DFT results

## the reactant complex of the gas-phase protolysis Ti(OH)3I + H2O → Ti(OH)4 + HI, singlet
ωB97X-D3(BJ) results
interatomic distance R(Ti-I) for the bond cleaved during the reaction: 2.65 Å
Mayer bond order of the reaction's scissile Ti–I bond: 0.90
interatomic distance R(H-O) for the bond cleaved during the reaction: 0.97 Å
Mayer bond order of the reaction's scissile H–O bond: 0.95
Ti-O bond distance (bond that forms during the reaction): 2.33 Å
MBO of the Ti–O bond that forms in the reaction: 0.33

## alpha-quartz SiO2 (P3221), interstitial Cr
r²SCAN with HSE06 band edges results
remark: a lower state may be missing; less sure for a partly filled d or f shell; the host's gap may be too narrow; the guest may have taken a host atom's site
(0/−2) CTL above the VBM: 7.01 eV
(0/−2) CTL below the CBM: 0.78 eV

## NiSi2 (Fm-3m), vacancy-mediated migration of potassium, Si-site substitutional–vacancy pair, vacancy also on the Si site
PBEsol on r²SCAN geometries results
remark: not checked against measurements; activation energies built on it missed their lab check
Em (3D): 2.27 eV
highest transition-state energy among the impurity hops, referenced to the ground-state impurity–vacancy complex: 2.27 eV

## IrAl3 (P63/mmc), cleavage along the (01-12) plane, structure type Na3As, layer spacing d = 0.89 Å at the cleavage plane, two Ir–Al-terminated surfaces
r²SCAN results
broken-bond density: 43.8 per nm²
longitudinal stiffness coefficient C_nnnn along the plane normal n: 242 GPa